{"compound": "unsupported (110) nanosheet comprising 6 cationic layers of t-HfO2 (P42/nmc)", "system": "top and bottom surfaces each with 4 H2O added per 26 Å², Miller indices of the 3.6 × 3.6 × 5.2 Å cell", "method": "r²SCAN+rVV10", "remark": "not checked against measurements", "⟨d_bond⟩ in cation layer 1 from the surface (both faces averaged) [Å]": 2.186, "⟨d_bond⟩ in cation layer 2 from the surface (both faces averaged) [Å]": 2.122, "⟨d_bond⟩ in cation layer 3 from the surface (both faces averaged) [Å]": 2.148}
{"compound": "a free-standing (011) film of 5 cation layers cut from monoclinic (P21/c) Hf0.5Zr0.5O2", "system": "Hf and Zr in alternate planes, bare", "method": "r²SCAN+rVV10", "remark": "not checked against measurements", "average bond distance in metal layer 1 counting from the face with the higher vacuum energy [Å]": 2.056, "average bond distance in metal layer 2 counting from the face with the higher vacuum energy [Å]": 2.118, "average bond distance in metal layer 3 counting from the face with the higher vacuum energy [Å]": 2.132, "average bond distance in metal layer 4 counting from the face with the higher vacuum energy [Å]": 2.132, "average bond distance in metal layer 5 counting from the face with the higher vacuum energy [Å]": 2.070}
{"compound": "a free-standing (100) film of 2 cation layers cut from polar orthorhombic (Pca21) ZrO2", "system": "polar axis c, in-plane lattice relaxed, with areas as cut, bare", "method": "r²SCAN+rVV10", "remark": "not checked against measurements; the film left that phase as it relaxed, and what it became depends on the search", "⟨d_bond⟩ in cation layer 1 from the surface (both faces averaged) [Å]": 2.057}